DFT results

According to RPBE//r2SCAN+rVV10, the reaction O-HfI3* + H → O-HfI2* + HI (ligand's removal by a hydrogen atom; following O-H* + HfI4 → O-HfI3* + HI; the grafted Hf is bonded to one O and one OH of the surface) on α-cristobalite SiO2(101) with 4.9 single silanols per nm² (1.63 nm² cell) (remark: not checked against measurements; no saddle was found) has an energetic span of the reaction path, desorption included (largest rise from any state to a later one) of 0.31 eV.